Relaxed structures from a DFT study of the reaction O-H* + (O)2InMe* → (O)3In* + CH4 (later ligand exchange; following O-H* + InMe3 → O-InMe2* + CH4 and then O-H* + O-InMe2* → (O)2InMe* + CH4; the grafted In is bonded to three O of the surface) on hydroxylated bixbyite In2O3(111), with 3.4 bridging OH per nm²

They can include metastable forms and reference structures, such as a clean host or a free molecule. Learned potentials proposed many of the starting structures, and made any amorphous part.

A slab (H9In49O78), relaxed in r2SCAN+rVV10 with the first 49 atoms held:
136
Lattice="14.3236 0 0 -7.1618 12.4046 0 0 0 27.5" pbc="T T F"
H 4.276 0.312 6.001
H 11.913 3.546 6
H 5.291 8.563 6
H 0.086 6.326 6.257
H -1.729 9.163 6.256
H 1.632 9.319 6.257
O 4.125 0.157 6.938
O 12.12 3.493 6.937
O 5.232 8.755 6.94
O -0.043 6.332 7.211
O 1.694 9.202 7.21
O -1.659 9.272 7.21
O 3.449 5.996 7.622
O -3.696 6.416 7.621
O 0.241 12.394 7.621
O 8.838 3.029 7.812
O 5.363 3.233 7.812
O 7.277 6.14 7.812
O 10.528 0.13 7.859
O 2.008 3.218 7.858
O 8.942 9.052 7.859
In -1.904 5.331 8.169
In 3.492 8.091 8.17
In -1.595 11.385 8.169
In 3.666 1.933 8.328
In 7.031 1.986 8.265
In 10.812 2.209 8.328
In 9.084 5.096 8.264
In 5.364 5.319 8.264
In 7 8.26 8.328
In -0.003 8.269 8.389
In 1.7 5.216 8.525
In -3.497 8.32 8.525
In 1.79 11.269 8.525
In 0.347 2.245 8.673
In -5.394 10.978 8.673
In 5.04 11.583 8.672
O 1.87 0.644 8.817
O 12.826 1.298 8.816
O 6.782 10.46 8.818
O -0.257 4.351 9.133
O 3.517 10.007 9.134
O -3.268 10.448 9.133
O 5.279 0.783 9.196
O 11.002 4.181 9.196
O 5.198 7.437 9.195
O -1.653 7.294 9.305
O 1.667 7.327 9.305
O -0.021 10.185 9.306
O 7.318 2.241 10.335
O 5.441 4.944 10.335
O 8.72 5.217 10.335
O 10.521 1.858 10.502
O 3.509 2.362 10.502
O 7.45 8.183 10.503
O 1.935 4.875 10.698
O -3.91 8.288 10.698
O 1.968 11.643 10.698
O 0.293 2.01 10.846
O -5.57 11.143 10.847
O 5.269 11.653 10.845
In 2.116 0.883 11.095
In 12.498 1.39 11.098
In 6.864 10.128 11.096
In 5.438 1.279 11.21
In 10.495 4.07 11.211
In 5.547 7.054 11.21
In 0.001 4.131 11.326
In -3.588 10.335 11.326
In 3.579 10.341 11.326
In 7.16 4.134 11.372
In 8.767 1.195 11.494
In 3.811 4.212 11.494
In 1.781 6.923 11.463
In 8.901 6.995 11.493
In -2.06 7.397 11.463
In 0.271 10.487 11.464
O -0.298 6.244 11.784
O 1.898 9.025 11.785
O -1.609 9.537 11.785
O -1.938 3.414 11.942
O 5.168 9.019 11.941
O -3.237 12.372 11.94
O 6.901 0.052 12.146
O 10.825 5.951 12.145
O 3.753 6.4 12.145
O 5.59 3.043 12.382
O 8.889 3.321 12.381
O 6.999 6.039 12.382
O 1.729 1.018 13.205
O 12.582 0.985 13.208
O 7.173 10.399 13.206
O 9.175 0.833 13.495
O 0.251 3.919 13.53
O 3.294 4.04 13.496
O 9.011 7.53 13.495
O -3.897 10.228 13.531
O 3.637 10.662 13.529
In -7.157 12.403 13.634
O 1.48 6.972 13.811
O -1.867 7.633 13.811
O 0.378 10.201 13.81
In -0.358 6.029 13.967
In 2.114 9.08 13.967
In -1.764 9.697 13.967
In -1.674 3.043 14.147
In 5.358 9.432 14.147
In -3.687 12.334 14.143
In 7.352 0.005 14.345
In 3.487 6.033 14.344
In 10.64 6.365 14.345
In 10.879 0.159 14.547
In 1.859 2.901 14.548
In 8.979 2.947 14.458
In 5.223 3.153 14.458
In 7.278 6.304 14.458
In 8.74 9.343 14.546
O -2.019 5.062 14.774
O 3.783 8.126 14.775
O -1.77 11.62 14.774
O 7.058 2.122 14.883
O 8.954 5.053 14.884
O 5.467 5.23 14.884
O 3.666 1.817 15.067
O 10.915 2.267 15.067
O 6.898 8.32 15.066
O 0.083 1.808 15.418
O -5.655 11.429 15.413
O 5.542 11.572 15.423
O 2.172 4.783 15.721
O -4.11 8.131 15.72
O 1.928 11.896 15.721
In 14.31 0.001 16.382
H 2.282 4.792 16.676
H -4.156 8.032 16.675
H 1.863 11.99 16.675

A slab (H9In49O78), relaxed in r2SCAN+rVV10 with the first 49 atoms held:
136
Lattice="14.3236 0 0 -7.1618 12.4046 0 0 0 27.5" pbc="T T F"
H 4.276 0.312 6.001
H 11.913 3.546 6
H 5.291 8.563 6
H 0.086 6.326 6.257
H -1.729 9.163 6.256
H 1.632 9.319 6.257
O 4.125 0.157 6.938
O 12.12 3.493 6.937
O 5.232 8.755 6.94
O -0.043 6.332 7.211
O 1.694 9.202 7.21
O -1.659 9.272 7.21
O 3.449 5.996 7.622
O -3.696 6.416 7.621
O 0.241 12.394 7.621
O 8.838 3.029 7.812
O 5.363 3.233 7.812
O 7.277 6.14 7.812
O 10.528 0.13 7.859
O 2.008 3.218 7.858
O 8.942 9.052 7.859
In -1.904 5.331 8.169
In 3.492 8.091 8.17
In -1.595 11.385 8.169
In 3.666 1.933 8.328
In 7.031 1.986 8.265
In 10.812 2.209 8.328
In 9.084 5.096 8.264
In 5.364 5.319 8.264
In 7 8.26 8.328
In -0.003 8.269 8.389
In 1.7 5.216 8.525
In -3.497 8.32 8.525
In 1.79 11.269 8.525
In 0.347 2.245 8.673
In -5.394 10.978 8.673
In 5.04 11.583 8.672
O 1.87 0.644 8.817
O 12.826 1.298 8.816
O 6.782 10.46 8.818
O -0.257 4.351 9.133
O 3.517 10.007 9.134
O -3.268 10.448 9.133
O 5.279 0.783 9.196
O 11.002 4.181 9.196
O 5.198 7.437 9.195
O -1.653 7.294 9.305
O 1.667 7.327 9.305
O -0.021 10.185 9.306
O 7.329 2.257 10.338
O 8.729 5.235 10.348
O 5.479 4.965 10.352
O 10.549 1.84 10.53
O 3.484 2.345 10.544
O 7.462 8.203 10.542
O 1.938 4.885 10.698
O -3.913 8.285 10.735
O 1.933 11.657 10.674
O -5.537 11.132 10.841
O 5.229 11.653 10.826
O 0.299 2.01 10.859
In 6.851 10.192 11.072
In 2.056 0.864 11.196
In 5.442 1.31 11.199
In 12.537 1.336 11.183
In 10.498 4.013 11.191
In 5.572 7.064 11.21
In 0 4.13 11.318
In 3.531 10.338 11.282
In -3.559 10.351 11.303
In 7.187 4.154 11.392
In -2.052 7.392 11.442
In 8.766 1.192 11.493
In 3.823 4.223 11.477
In 1.785 6.922 11.456
In 8.905 7.005 11.542
In 0.257 10.495 11.454
O -0.318 6.25 11.807
O 1.851 9.015 11.757
O -1.611 9.505 11.802
O 5.147 9.033 11.88
O -3.231 12.39 11.932
O -1.935 3.387 11.959
O 10.82 5.927 12.108
O 3.771 6.412 12.133
O 6.88 0.055 12.151
O 5.621 3.067 12.386
O 8.901 3.334 12.406
O 7.069 6.109 12.442
O 7.126 10.483 13.135
O 12.679 0.919 13.312
O 1.683 0.889 13.385
O 3.511 10.672 13.419
O 9.176 0.827 13.493
O 0.301 3.921 13.479
O 3.351 4.072 13.489
O -3.856 10.257 13.542
O 9.131 7.518 13.716
O 1.487 6.976 13.799
O 0.355 10.192 13.798
O -1.933 7.595 13.944
In 2.087 9.081 13.947
In -0.318 5.999 13.983
In 5.264 9.487 13.999
In -1.735 9.676 13.969
In 3.594 -0.001 14.082
In -1.639 2.972 14.124
In 10.702 6.112 14.225
In 8.638 9.474 14.226
In 3.5 6.057 14.336
In 7.134 12.338 14.288
In 0.205 12.4 14.353
In 10.888 0.106 14.54
In 1.913 2.916 14.492
In 9.001 2.889 14.476
In 5.276 3.19 14.466
In 7.297 6.324 14.543
O 3.786 8.143 14.728
O -1.954 4.975 14.781
O -1.747 11.606 14.786
O 7.072 2.116 14.891
O 8.977 5.023 14.898
O 5.498 5.27 14.899
O 3.723 1.858 15.043
O 10.929 2.229 15.061
O 6.875 8.437 15.115
O 5.46 11.279 15.347
O 0.046 1.943 15.413
O -6.003 11.049 15.613
O 2.163 4.795 15.689
O 1.932 11.854 15.694
H -0.081 1.933 16.369
H 2.278 4.804 16.644
In 6.748 10.158 16.692
H 1.889 11.861 16.654
O 6.373 9.625 18.502
